DFT results

| Crystal | Symmetry | Theory | Reflection dip wavelength λ_dip [nm] | Reflectance at the dip [%] |
|---|---|---|---|---|
| Tl3Ca2CeSe6 | C2/m, monoclinic | r²SCAN+rVV10 | 480 | 19 |